Calculated properties

Within PBEsol on rescaled r2SCAN geometries, a free-standing 0.65 nm diameter [10-10] nanowire of WC in P-6m2 (16 atoms per repeat, as W8C8, 300 K, current along the wire) (remark: not checked against measurements; functionals differ widely on its moments) is found to have a ballistic conductance (Fermi level shifted by -0.2 eV) of 2.42 G₀, a ballistic conductance (Fermi level shifted by -0.1 eV) of 0.452 G₀, a ballistic conductance (Fermi level shifted by +0.1 eV) of 0.458 G₀ and a ballistic conductance (Fermi level shifted by +0.2 eV) of 1.95 G₀. A free-standing [001] NW (diameter 0.57 nm) of nickel monosilicide in Pnma, no. 62 (12 atoms per repeat, as Ni6Si6, 300 K, current along the wire) was studied in RPBE on rescaled r2SCAN geometries (remark: not checked against measurements; partly reconstructed from the ideal cut; functionals differ widely on its moments; its moments gain little, and may vanish with more k-points), where its ballistic conductance equals 1.46 G₀, its ballistic conductance per cross-sectional area equals 0.429 ×10¹⁵ S/m², its ratio to the bulk's ballistic conductance per area equals 0.876, its ratio to the bulk's conductivity (at the same constant relaxation time) equals 0.274 and its share of the ballistic conductance in the majority spin channel equals 58 %. A free-standing 2.35 nm diameter [100] nanowire of Al in Fm-3m (109 atoms per repeat, 300 K, current along the wire) was studied in RPBE on rescaled r2SCAN geometries (remark: not checked against measurements; the k-mesh may miscount a channel), where its ballistic conductance (Fermi level shifted by -0.2 eV) equals 64.4 G₀, its ballistic conductance (Fermi level shifted by -0.1 eV) equals 64.1 G₀, its ballistic conductance (Fermi level shifted by +0.1 eV) equals 61.8 G₀ and its ballistic conductance (Fermi level shifted by +0.2 eV) equals 58.9 G₀. A free-standing [111] NW (diameter 1.07 nm) of nickel monoaluminide in Pm-3m, no. 221 (38 atoms per repeat, as Al19Ni19, 300 K, current along the wire) was studied in PBEsol on rescaled r2SCAN geometries (remark: not checked against measurements), where its ballistic conductance (Fermi level shifted by -0.2 eV) equals 9.12 G₀, its ballistic conductance (Fermi level shifted by -0.1 eV) equals 11.3 G₀, its ballistic conductance (Fermi level shifted by +0.1 eV) equals 9.30 G₀ and its ballistic conductance (Fermi level shifted by +0.2 eV) equals 11.9 G₀. Within RPBE on rescaled r2SCAN geometries, a free-standing [2-1-10] NW (diameter 0.63 nm) of osmium in P63/mmc, no. 194 (6 atoms per repeat, 300 K, current along the wire) (remark: not checked against measurements) is found to have a ballistic conductance of 5.20 G₀, a ballistic conductance per cross-sectional area of 1.29 ×10¹⁵ S/m², a ratio to the bulk's ballistic conductance per area of 1.10 and a ratio to the bulk's conductivity (at the same constant relaxation time) of 0.470. A free-standing [110] NW (diameter 1.07 nm) of rhodium monosilicide in P213, no. 198 (46 atoms per repeat, as Rh23Si23, 300 K, current along the wire) was studied in r²SCAN (remark: not checked against measurements), where its ballistic conductance (Fermi level shifted by -0.2 eV) equals 0.723 G₀, its ballistic conductance (Fermi level shifted by -0.1 eV) equals 1.34 G₀, its ballistic conductance (Fermi level shifted by +0.1 eV) equals 1.42 G₀ and its ballistic conductance (Fermi level shifted by +0.2 eV) equals 1.07 G₀. A free-standing [110] NW (diameter 0.81 nm) of cobalt monosilicide in P213, no. 198 (30 atoms per repeat, as Co15Si15, 300 K, current along the wire) was studied in r²SCAN (remark: not checked against measurements; magnetic here, unlike the bulk, perhaps spuriously), where its ballistic conductance equals 1.80 G₀, its ballistic conductance per cross-sectional area equals 0.274 ×10¹⁵ S/m², its ratio to the bulk's ballistic conductance per area equals 4.16, its ratio to the bulk's conductivity (at the same constant relaxation time) equals 4.86 and its share of the ballistic conductance in the majority spin channel equals 46 %. Within RPBE on rescaled r2SCAN geometries, a free-standing [110] NW (diameter 0.78 nm) of niobium monophosphide in I41md, no. 109 (14 atoms per repeat, as Nb7P7, 300 K, current along the wire) (remark: not checked against measurements) is found to have a ballistic conductance of 3.12 G₀, a ballistic conductance per cross-sectional area of 0.503 ×10¹⁵ S/m², a ratio to the bulk's ballistic conductance per area of 7.35, a ratio to the bulk's conductivity (at the same constant relaxation time) of 5.76 and a share of the ballistic conductance in the majority spin channel of 34 %.